{"compound": "CaSn2O4", "space_group": "Imma", "method": "DFT-r2SCAN", "volume [Å³/atom]": 15.4}
{"compound": "β-Ga2O3", "space_group": "C2/m", "system": "Mo substituting for Ga (Mo_Ga), 4i, frac. coords. 0.09 0 0.29, growth conditions minimizing the defect's E_form", "method": "r2SCAN with HSE06 band edges", "remark": "further charges may be stable", "formation energy with Fermi level in mid gap [eV]": 0.01}
{"compound": "BaAlNbO5", "space_group": "C2/c", "system": "vacancy on the Al sublattice (V_Al)", "method": "DFT-HSE06", "transition level above valence band (+3/+2) [eV]": 1.40, "transition level below conduction band (+3/+2) [eV]": 3.08}
{"compound": "Ag2MgGeO4", "space_group": "I-4", "system": "Mg on Ge's site", "method": "DFT-HSE06", "remark": "further charges may be stable", "transition level above valence band (0/-1) [eV]": 0.91, "transition level below conduction band (0/-1) [eV]": 1.07, "transition level above valence band (-1/-2) [eV]": 1.58, "transition level below conduction band (-1/-2) [eV]": 0.40}
{"compound": "(1 1 1) cubic Laves phase EuRh2 surface", "system": "terminated by a half-occupied layer of Rh over Eu", "method": "DFT-r2SCAN", "tensile surface stress averaged over directions [N/m]": 2.6}
{"compound": "CaHfS3", "space_group": "Pnma", "system": "Mn on Hf's site", "method": "DFT-HSE06", "transition level above valence band (0/-1) [eV]": 0.36, "transition level below conduction band (0/-1) [eV]": 1.98, "transition level above valence band (-1/-2) [eV]": 0.71, "transition level below conduction band (-1/-2) [eV]": 1.63}
{"compound": "Ti1.5Cr0.5AlC", "space_group": "P63/mmc", "system": "random alloy", "method": "DFT-r2SCAN", "mean sizes of spin moments in atomic spheres (Cr) [μB]": 1.46}
{"compound": "BaBiSbO6", "space_group": "P-31c", "system": "interstitial H atom (H_i), in equilibrium with the host's decomposition products", "method": "r2SCAN with HSE06 band edges", "remark": "further charges may be stable", "formation energy with Fermi level at valence band top (charge +1) [eV]": -1.66, "formation energy with Fermi level at valence band top (charge -1) [eV]": 4.07}
{"compound": "ZnInAlO4", "space_group": "Cmcm", "system": "vacancy on the Zn sublattice (V_Zn), at the chemical potential limit most favorable to the defect", "method": "r2SCAN with HSE06 band edges", "formation energy with Fermi level in mid gap [eV]": 2.92}
{"compound": "CeMgNi4", "space_group": "F-43m", "system": "neutral vacancy on the Mg sublattice (V_Mg), under magnesium-rich conditions", "method": "DFT-r2SCAN", "defect formation energy [eV]": 0.72}
{"compound": "Mg2SnS4", "space_group": "Pnma", "system": "Mg vacancy, site 4c at 0.23 0.25 0.5", "method": "DFT-HSE06", "remark": "further charges may be stable", "transition level above valence band (+4/+2) [eV]": 0.23, "transition level below conduction band (+4/+2) [eV]": 3.01, "transition level above valence band (+2/0) [eV]": 0.89, "transition level below conduction band (+2/0) [eV]": 2.35, "transition level above valence band (0/-2) [eV]": 1.39, "transition level below conduction band (0/-2) [eV]": 1.85}
{"compound": "Mg2AsN3", "space_group": "Cmc21", "system": "As vacancy", "method": "r2SCAN with HSE06 band edges", "remark": "further charges may be stable", "zero phonon line (hole capture at charge -1) [eV]": 2.11, "relaxation energy (hole capture at charge -1) [eV]": 0.79, "mean phonon energy (hole capture at charge -1) [meV]": 54, "classical barrier to nonradiative capture (hole capture at charge -1) [eV]": 0.55, "emission peak if radiative (hole capture at charge -1) [eV]": 1.32, "emission width at 300 K (hole capture at charge -1) [eV]": 0.55}
{"compound": "double perovskite Ba2MgMoO6", "system": "vacancy on the O sublattice (V_O)", "method": "r2SCAN with HSE06 band edges", "remark": "further charges may be stable", "emission width at 300 K (hole capture at charge +1) [eV]": 0.64}
{"compound": "Ca4As3", "space_group": "Pbam", "system": "Sn substituting for As (Sn_As), 4f position, fractional coordinates 0, 0.5, 0.12", "method": "DFT-HSE06", "remark": "further charges may be stable", "transition level above valence band (0/-1) [eV]": 0.15, "transition level below conduction band (0/-1) [eV]": 0.97}
{"compound": "3C-SiC", "space_group": "F-43m", "system": "pair made of N substituting for C and a vacancy on the C sublattice (N_C–V_C)", "method": "DFT-r2SCAN", "lowest energy found relative to the nearest pair (charge +1, 4.36 Å apart) [eV]": 0.13}
{"compound": "Al4GeO8", "space_group": "C2/m", "system": "Ge-on-Al antisite defect (Ge_Al), Wyckoff 4i, at 0.24 0 0.64 in direct coordinates", "method": "DD-RSH-CAM", "transition level above valence band (+1/-1) [eV]": 6.57, "transition level below conduction band (+1/-1) [eV]": 1.57}